Calculated properties

Compound; Space group; Case; Functional; Net magnetic moment [μB per atom]
cubic Co1 Hf1 Ni1 Zr1; F-43m; same cell size and shape as HfZrRuCo; PBEsol; 0.09
Hf2TaMn3; R-3m; -; optB86b-vdW; 0.31